Computed values

crystal & functional & remark & E(chemisorbed) − E(free gas) [eV] \\
\hline
one N2 molecule on free-standing graphene with a six-atom hole (one ring) & r2SCAN+rVV10 & r2SCAN+rVV10 missed its lab check on the few such cases measured; one such state, which may not be the lowest & -3.31 \\